First-principles data

IrCp(CO)2 adsorbed on Ir(211) precovered with 7.7 CO per nm² (1.82 nm² cell) was studied in optB88-vdW//rev-vdW-DF2 (remark: the same calculation in rev-vdW-DF2 missed its lab check on clean surfaces; an adsorbate's ring lies on the surface, and has nearly left its metal; an adsorbed state may be short-lived), where its E$_{ads}$ (negative if bound) equals -2.82 eV.
the reaction Co(EtCp)2* → Co(EtCp)* + (EtCp)* on Si-terminated CoSi2(111) precovered with 16.1 Si per nm² (1.49 nm² cell) was studied in rev-vdW-DF2 (remark: this method missed its lab check on clean surfaces' barriers; DFT didn't follow the whole path; it binds differently on the clean surface; the clean surface's value is doubtful), where its transition-state destabilization relative to the clean surface, both energies referenced to the gas (positive = less stable) equals -0.16 eV.
O_i point defect near the interface of a-HfO$_{2}$ on a-InGaZn$_{4}$O$_{7}$ (0.5 Å into the amorphous InGaZn4O7 from interface 1, bonded to 2 O at charge +2, bonded to 2 Hf + 1 Zn at charge -2) was studied in HSE06 (remark: one site in one model; the defect moves or rebonds away from this site; its depth differs with its charge; this method missed its lab check), where its E$_{t}$ − E$_{v}$ (+2/0), a-InGaZn$_{4}$O$_{7}$ equals 1.02 eV, its E$_{C}$ − E$_{t}$ (+2/0, a-InGaZn$_{4}$O$_{7}$) equals 1.46 eV, its E$_{t}$ − E$_{v}$ (+2/0), a-HfO$_{2}$ equals 0.76 eV and its E$_{C}$ − E$_{t}$ (+2/0, a-HfO$_{2}$) equals 4.80 eV.
Yttrium incorporated on the zirconium sublattice in ordered Hf$_{0.5}$Zr$_{0.5}$O$_{2}$ [Pc] (net spin 1 μB at charge 0 and 0 μB at charge -1) was studied in r²SCAN (remark: the same atoms are lower as another defect; such values missed their lab check), where its accepting-mode phonon energy ħΩ for charge state 0, along the 0/-1 configuration coordinate equals 21 meV, its E$_{rel}$ (q = -1, from the q = 0 geometry) equals 0.87 eV, its S (q = -1, from the q = 0 geometry) equals 23, its accepting-mode phonon energy ħΩ for charge state -1, along the 0/-1 configuration coordinate equals 30 meV and its FWHM at 0 K of the luminescence from electron capture by a centre of charge 0 equals 0.52 eV.
Within optB88-vdW on rev-vdW-DF2 geometries, an ordered monolayer of the phosphonic acid C11H23O3P (R-PO(OH)2 → RPO3H* + ½ H2, R = undec-10-enyl) on bare Rh(111) surface (4.6 molecules per nm², 2 per cell) (remark: not checked against measurements) is found to have a SAM formation energy per molecule vs the unfunctionalized surface and gas-phase precursor (negative if exothermic) of -2.72 eV.
interstitial Rh in a-SiOₓ with stoichiometry parameter x = 1.75 (charge +1, mean over cells' lowest sites) was studied in r²SCAN (remark: the glass is a bond-switching model), where its net magnetic moment (spin) equals 0.0 μ_B.
A free-standing 1.9 nm thick (0001) film of VSi2 [P6222] (9 atomic layers, 300 K, current along [11-20]) was studied in PBEsol on rescaled r²SCAN geometries (remark: not checked against measurements), where its width-normalized ballistic conductance at ΔE$_{F}$ = -0.2 eV equals 8.57 G₀/nm, its width-normalized ballistic conductance at ΔE$_{F}$ = -0.1 eV equals 8.31 G₀/nm, its width-normalized ballistic conductance at ΔE$_{F}$ = +0.1 eV equals 8.44 G₀/nm and its width-normalized ballistic conductance at ΔE$_{F}$ = +0.2 eV equals 7.90 G₀/nm.
the aqueous conversion of [Cd(C10H12N2O8)(H2O)]²⁻ (distorted pentagonal bipyramidal, singlet, ligand bound by 2 amine N and 4 carboxyl O) to [Cd(C10H12N2O8)]²⁻ (octahedral, singlet, ligand bound by 2 amine N and 4 carboxyl O) (balanced by liquid water; ligand, in any protonation state: ethylenediaminetetraacetate) was studied in PBE0-D3(BJ)/SMD//B3LYP-D4 with no outer waters (remark: not checked against measurements), where its standard Gibbs free energy change at 25 °C equals -2.0 kJ/mol.
Within r²SCAN, an O atom (bonded to 3 In; 2.90 Å from the defect) at an O vacancy holding one H (charge -1; as H on metal; the missing O was bonded to 3 In and 1 Zn; nearest metals In at 1.7 Å, Zn at 1.7 Å, In at 2.1 Å, In at 2.5 Å and Ga at 3.6 Å) in glassy InGaZnO$_{4}$ (remark: such values missed their lab check; a learned potential made the glass; it may ionize in a larger cell; metals trap two of the electrons, and in HSE06 such forms are almost never as stable as charge +1) is found to have a ¹⁷O quadrupolar coupling constant C_Q of 4.76 MHz and a η$_{Q}$ of 0.65.
Within r²SCAN+rVV10, Y/V co-doped orthorhombic Pbcn HfO$_{2}$ with 3.12% Y and 3.12% V on the cation sites (stress-free, one quasi-random Hf30YVO64 cell) (remark: not checked against measurements) is found to have an energy above the polar orthorhombic phase (Pca2_1) of 51.8 meV per formula unit.
A Ga atom (bonded to 4 O; 3.37 Å from the defect) at an O vacancy (charge 0; the missing O was bonded to 3 Ga; nearest metals Ga at 1.5 Å, Ga at 1.7 Å, Ga at 2.4 Å, Ga at 3.1 Å and Ga at 3.4 Å) in amorphous Ga-Zn oxide (Ga:Zn = 5:1) was studied in HSE06 on r²SCAN geometries (remark: such values missed their lab check; a learned potential made the glass), where its NQCC C_Q for Ga-71 equals -14.9 MHz.
gaseous MoO(OH) (name: hydroxooxomolybdenum) was studied in G0W0@ωB97X-D3(BJ)//ωB97X-D3(BJ) (remark: not checked against measurements), where its binding energy of occupied level 1 counted down from the HOMO, degenerate levels counted once equals 8.1 eV, its binding energy of occupied level 2 counted down from the HOMO, degenerate levels counted once equals 9.5 eV, its binding energy of occupied level 3 counted down from the HOMO, degenerate levels counted once equals 12.1 eV, its binding energy of occupied level 4 counted down from the HOMO, degenerate levels counted once equals 12.3 eV, its binding energy of occupied level 5 counted down from the HOMO, degenerate levels counted once equals 12.4 eV and its binding energy of occupied level 6 counted down from the HOMO, degenerate levels counted once equals 12.8 eV.